{"formula": "Pd4AuSn(100) slab", "sg": "C2/m", "case": "4.2 Å thick", "xc": "PET-OMAD-S (machine-learned potential)", "surface energy per unit area [J/m2]": 1.66}
{"formula": "TaWC2", "sg": "P-6m2", "case": "(11-20) surface, 5.9 Å film", "xc": "r²SCAN", "calculated energy band gap [eV]": 0.00}
{"formula": "Ag2Cu3(100) slab", "sg": "P4/mmm", "case": "6.9 Å thick", "xc": "LDA", "work function Φ [eV]": 4.65}
{"formula": "MgZnTe2", "sg": "I-42d", "case": "(110) surface, 11.1 Å film", "xc": "HSE06", "calculated direct band gap [eV]": 2.942}
{"formula": "Zr3O(11-20) slab", "sg": "P6322", "case": "14.0 Å thick", "xc": "HSE06", "density of states N(E) averaged over approximately EF ± 0.2 eV [states/eV per atom]": 0.550}
{"formula": "LaAu2Zn2", "sg": "I4/mmm", "xc": "r²SCAN", "density of states N(E) averaged over approximately EF ± 0.4 eV [states/eV per atom]": 0.528}
{"formula": "ordered In0.5Ga0.5P0.75As0.25", "sg": "Fmm2", "xc": "GW (G0W0@r²SCAN)", "calculated widest band gap in the vicinity of the Fermi level [eV]": 1.512, "calculated HOMO-LUMO gap [eV]": 1.512}
{"formula": "In5Ga3Te4Se4", "sg": "Cm", "case": "neutral In vacancy (site 5 of 5), 48-atom cell", "xc": "HSE06+D3(BJ)", "remark": "doubtful", "total magnetic moment per cell [μ_B]": 1}
{"formula": "PdAl", "sg": "P213", "case": "As substituting for Pd, 1 in 16", "xc": "rVV10", "remark": "doubtful: it includes the strain energy of another functional's geometry", "energy of substitution [eV]": 2.59}
{"formula": "Cd2Zn5S7", "sg": "Cm", "case": "Sb(Cd) defect (site 1 of 2), 1 out of 4", "xc": "HSE06", "calculated HOMO-LUMO gap [eV]": 1.199, "total magnetic moment per cell [μ_B]": 1, "largest local spin magnetic moment μ_spin [μ_B]": 0.333}
{"formula": "Cd4Zn2Se3Te3", "sg": "P3m1", "case": "Cu(Cd) defect (site 3 of 4), 1 out of 12", "xc": "r²SCAN+D4+SOC", "remark": "doubtful: it includes the strain energy of another functional's geometry", "energy of substitution [eV]": 1.06}
{"formula": "VPtSSe3", "sg": "Cm", "xc": "rVV10", "average volume per atom [Å³ per atom]": 21.1}
{"formula": "CdSnGeO5", "sg": "C2/c", "case": "V(Sn)× defect, 32 atoms per supercell", "xc": "GGA-PBEsol", "total magnetic moment per cell [μ_B]": 4, "largest local spin magnetic moment μ_spin [μ_B]": 0.776}
{"formula": "TiPt2Al", "case": "(110) slab, roughly 8 Å in thickness, outermost Al sites occupied by Ga", "xc": "HSE06", "calculated energy band gap [eV]": 0.00}
{"formula": "Sc3Ta2NbC6", "sg": "C2/m", "xc": "GGA-PBEsol", "average volume per atom [Å³ per atom]": 11.4}
{"formula": "La4HfAs5", "sg": "I4", "case": "(110) surface, 13.3 Å film", "xc": "GGA-PBEsol", "surface energy per unit area [J/m2]": 1.00}
{"formula": "B2 VRu", "case": "Zn(V) defect, 1 out of 16", "xc": "r²SCAN-L", "remark": "doubtful: it includes the strain energy of another functional's geometry", "energy of substitution [eV]": -0.85}
{"formula": "CsBeF3", "sg": "P212121", "case": "(001) surface, 12.9 Å film", "xc": "HSE06", "remark": "doubtful: it includes the strain energy of another functional's geometry", "surface energy per unit area [J/m2]": 0.11}
{"formula": "AuAsTe", "sg": "C2/m", "xc": "SCAN+rVV10", "remark": "doubtful: it includes the strain energy of another functional's geometry", "ΔEf [eV per atom]": -0.02}
{"formula": "Ba2NiCu", "sg": "R3m", "xc": "HSE06", "calculated energy band gap [eV]": 0.00}
{"formula": "Ca4PdAu2Ag(11-20) slab", "sg": "R-3m", "case": "7.6 Å thick", "xc": "HSE06", "work function Φ [eV]": 2.92}
{"formula": "ordered InP0.4As0.2Sb0.4", "sg": "Imm2", "xc": "PET-OMat-S (machine-learned potential)", "average volume per atom [Å³ per atom]": 30.8}
{"formula": "Mg3RuO6", "sg": "R-3", "case": "Fe(Ru) defect (site 2 of 2), 1 out of 4", "xc": "HSE06", "spin polarization near the Fermi level [%]": 66.73, "total magnetic moment per cell [μ_B]": 8, "largest local spin magnetic moment μ_spin [μ_B]": 2.885}
{"formula": "Hf2MnRh", "sg": "P4/mmm", "case": "(110) surface, 8.9 Å film", "xc": "GGA-PBEsol", "density of states N(E) averaged over approximately EF ± 0.2 eV [states/eV per atom]": 0.762, "spin polarization near the Fermi level [%]": -50.66, "largest local spin magnetic moment μ_spin [μ_B]": 2.152}